Computed values

[transition-state theory with Eckart tunneling on PW6B95-D3(BJ)//ωB97X-D3(BJ)] gas-phase reaction of MoOCl₃ with (CH₃)₂NNH₂ giving MoO(CH₃N(CH₃)NH)Cl₂ and HCl (remark: the same calculation in ωB97M-V missed its lab check on rates; overstated, as the saddle lies below the reactants): log10 k_HPL at 100 °C (k in cm³/molecule/s) = -13.8, log10 k_HPL at 200 °C (k in cm³/molecule/s) = -14.3, log10 k_HPL at 300 °C (k in cm³/molecule/s) = -14.5, log10 k_HPL at 400 °C (k in cm³/molecule/s) = -14.7
[transition-state theory with Eckart tunneling on PW6B95-D3(BJ)//ωB97X-D3(BJ)] gas-phase ligand exchange Nb((CH3)3CN)(N(CH3)2)3 + BCl3 → Nb((CH3)3CN)(N(CH3)2)2Cl + BCl2N(CH3)2 (remark: not checked against measurements; in ωB97M-V at 300 °C it's limited by collisions, so only an upper bound; overstated, as the saddle lies below the reactants): log10 k_HPL at 100 °C (k in cm³/molecule/s) = -9.6, log10 k_HPL at 200 °C (k in cm³/molecule/s) = -9.6, log10 k_HPL at 300 °C (k in cm³/molecule/s) = -9.5, log10 k_HPL at 400 °C (k in cm³/molecule/s) = -9.5
[transition-state theory with Eckart tunneling on PBE0-D3(BJ)//ωB97X-D3(BJ)] gas-phase abstraction Ir(Me-amd)(CO)₂ + Cl → Ir(CH₃NC(CH₃)NCH₂)(CO)₂ + HCl, Me-amd: N,N'-dimethylacetamidinate (remark: not checked against measurements; in ωB97M-V at 300 °C it's limited by collisions, so only an upper bound; overstated, as the saddle lies below the reactants; the pair may be trapped as a complex): log10 k_HPL at 100 °C (k in cm³/molecule/s) = -9.4, log10 k_HPL at 200 °C (k in cm³/molecule/s) = -9.4, log10 k_HPL at 300 °C (k in cm³/molecule/s) = -9.3, log10 k_HPL at 400 °C (k in cm³/molecule/s) = -9.3
[transition-state theory with Eckart tunneling on PBE0-D3(BJ)//ωB97X-D3(BJ)] gas-phase protolysis MnCp2 + HCl → MnCpCl + CpH (remark: the same calculation in ωB97M-V missed its lab check on rates; a ground state's spin is unsure; a lower saddle may exist): log10 k_HPL at 100 °C (k in cm³/molecule/s) = -13.0, log10 k_HPL at 200 °C (k in cm³/molecule/s) = -13.0, log10 k_HPL at 300 °C (k in cm³/molecule/s) = -12.9, log10 k_HPL at 400 °C (k in cm³/molecule/s) = -12.9
[transition-state theory with Eckart tunneling on PBE0-D3(BJ)//ωB97X-D3(BJ)] TaH(CH₃)₂Cl₂ + H₂ → TaH₂(CH₃)Cl₂ + CH₄ (gas-phase protonolysis) (remark: the same calculation in ωB97M-V missed its lab check on rates): log10 k_HPL at 100 °C (k in cm³/molecule/s) = -23.6, log10 k_HPL at 200 °C (k in cm³/molecule/s) = -21.3, log10 k_HPL at 300 °C (k in cm³/molecule/s) = -19.7, log10 k_HPL at 400 °C (k in cm³/molecule/s) = -18.6
[transition-state theory with Eckart tunneling on r2SCAN-D4//ωB97X-D3(BJ)] gas-phase protolysis Pt(CH3)3Cp + HBr → Pt(CH3)3Br + CpH (remark: the same calculation in ωB97M-V missed its lab check on rates): log10 k_HPL at 100 °C (k in cm³/molecule/s) = -21.4, log10 k_HPL at 200 °C (k in cm³/molecule/s) = -19.8, log10 k_HPL at 300 °C (k in cm³/molecule/s) = -18.6, log10 k_HPL at 400 °C (k in cm³/molecule/s) = -17.8
[transition-state theory with Eckart tunneling on PBE0-D3(BJ)//ωB97X-D3(BJ)] gas-phase reaction Al(CH3CH(CH3)O)(CH3)2 + Si(OH)3(Si(OH)3) → Al(CH3CH(CH3)O)(Si(OH)3)(CH3) + Si(OH)3(CH3), second reactant: a molecular model of an oxygen vacancy, which is an Si-Si bond; surface modeled: silica (remark: not checked against measurements; the pair has a much lower bound form, so the molecule may stay on the site instead; another of the model's groups binds in the highest saddle, which may lie too low; a lower saddle may exist; overstated, as the saddle lies below the reactants): log10 k_HPL at 100 °C (k in cm³/molecule/s) = -20.1, log10 k_HPL at 200 °C (k in cm³/molecule/s) = -19.8, log10 k_HPL at 300 °C (k in cm³/molecule/s) = -19.7, log10 k_HPL at 400 °C (k in cm³/molecule/s) = -19.5
[transition-state theory with Eckart tunneling on PBE0-D3(BJ)//ωB97X-D3(BJ)] gas-phase reaction MoH2Cp2 + Si(OCH3)(OSiH3)3 → MoH(CH3O)Cp2 + SiH(OSiH3)3, second reactant: a molecular model of a methoxy group; surface modeled: silica (remark: not checked against measurements): log10 k_HPL at 100 °C (k in cm³/molecule/s) = -42.5, log10 k_HPL at 200 °C (k in cm³/molecule/s) = -37.3, log10 k_HPL at 300 °C (k in cm³/molecule/s) = -33.8, log10 k_HPL at 400 °C (k in cm³/molecule/s) = -31.3
[transition-state theory with Eckart tunneling on r2SCAN-D4//ωB97X-D3(BJ)] formation of MoCl₃ and GeH₃Cl from MoCl₄ and GeH₃ via gas-phase abstraction (remark: not checked against measurements; overstated, as the saddle lies below the reactants): log10 k_HPL at 100 °C (k in cm³/molecule/s) = -12.6, log10 k_HPL at 200 °C (k in cm³/molecule/s) = -12.9, log10 k_HPL at 300 °C (k in cm³/molecule/s) = -13.0, log10 k_HPL at 400 °C (k in cm³/molecule/s) = -13.1
[transition-state theory with Eckart tunneling on ωB97M-V//ωB97X-D3(BJ)] vapor-phase conversion of PtCl₂(CO)₂ and Ga(CH₃)₃ into Pt(CH₃)Cl(CO)₂ and Ga(CH₃)₂Cl by exchange of ligands (remark: not checked against measurements): log10 k_HPL at 100 °C (k in cm³/molecule/s) = -20.3, log10 k_HPL at 200 °C (k in cm³/molecule/s) = -19.3, log10 k_HPL at 300 °C (k in cm³/molecule/s) = -18.5, log10 k_HPL at 400 °C (k in cm³/molecule/s) = -18.0
[transition-state theory with Eckart tunneling on PBE0-D3(BJ)//ωB97X-D3(BJ)] the gas-phase ligand exchange MoCp2Cl2 + SiH3N(CH3)2 → Mo(N(CH3)2)Cp2Cl + SiH3Cl (remark: not checked against measurements; part of the path wasn't followed, so the barrier may be higher): log10 k_HPL at 100 °C (k in cm³/molecule/s) = -37.4, log10 k_HPL at 200 °C (k in cm³/molecule/s) = -33.1, log10 k_HPL at 300 °C (k in cm³/molecule/s) = -30.3, log10 k_HPL at 400 °C (k in cm³/molecule/s) = -28.3
[transition-state theory with Eckart tunneling on CCSD(T)//ωB97X-D3(BJ)] Nb(CH₃)₃Cl₂ + CH₃OH → Nb(CH₃O)(CH₃)₃Cl + HCl (gas-phase protonolysis) (remark: the same calculation in ωB97M-V missed its lab check on rates; its basis overbinds saddles with such heavy atoms, so the barrier is probably too low): log10 k_HPL at 100 °C (k in cm³/molecule/s) = -17.2, log10 k_HPL at 200 °C (k in cm³/molecule/s) = -16.6, log10 k_HPL at 300 °C (k in cm³/molecule/s) = -16.1, log10 k_HPL at 400 °C (k in cm³/molecule/s) = -15.7